Task: estimate the PET-OMat-S+D3(BJ) (machine-learned potential) result for xenon (Xe) in Fm-3m.
Answer: volume 62.8 Å3/atom

Q: What does r2SCAN+D3(BJ)-ATM give for Pd5Cu3 in P63/mcm?
A: The volume is 14.0 Å3/atom.